Calculated properties

| crystal | space group | system | method | remark | substitution energy E$_{sub}$ [eV] |
|---|---|---|---|---|---|
| Hf$_{3}$AlN | Cmcm | Bi dopant on a Hf site (15-fold site), on 1 of 18 sublattice sites | r2SCAN+SOC | doubtful: it includes the strain energy of another functional's geometry | 3.54 |
| NbIr | P4/mmm | Ta dopant on a Nb site, on 1 of 16 sublattice sites | AM05 | doubtful: it includes the strain energy of another functional's geometry | -0.12 |
| Cd$_{3}$HgS$_{2}$Te$_{2}$ | R3m | I dopant on a Te site (next to 1 Cd and 3 Hg), on 1 of 8 sublattice sites | HSE06 | - | 0.51 |
| AgGeTaO$_{5}$ | C2/c | Pt dopant on an Ag site, on 1 of 4 sublattice sites | GGA-PBEsol | - | 2.73 |
| SnSe5 | C2/m | Si substituting for Sn, 1 in 6 | PET-OMat-S (machine-learned potential) | doubtful: it includes the strain energy of another functional's geometry | 0.08 |
| LiCa$_{3}$SbO$_{6}$ | R$\bar{3}$c | Ge dopant on a Sb site, on 1 of 4 sublattice sites | MACE-MPA-0 (machine-learned potential) | - | -0.06 |
| TbTi2Ga4 | I4/mmm, no. 139 | Nb(Ti) defect, 1/8 substitution | GGA-PBEsol | - | 0.19 |
| BaIrGe | P2$_{1}$3 | Ca dopant on a Ba site, on 1 of 8 sublattice sites | HSE06 | - | 0.01 |
| 6R-tantalum(IV) sulfide | - | Au dopant on a Ta site (site 1 of 2), on 1 of 8 sublattice sites | r²SCAN | doubtful: it includes the strain energy of another functional's geometry | 4.68 |
| FeSi$_{2}$ (iron disilicide) | P4/mmm | Be dopant on a Fe site, on 1 of 8 sublattice sites | LDA | doubtful: it includes the strain energy of another functional's geometry | 2.44 |
| Mg$_{7}$Sc | Fm$\bar{3}$m | Hf dopant on a Sc site, on 1 of 8 sublattice sites | r²SCAN | - | 0.73 |
| TiNi$_{2}$Al | Fm$\bar{3}$m | Pb dopant on an Al site, on 1 of 8 sublattice sites | GGA-PBEsol | - | 1.88 |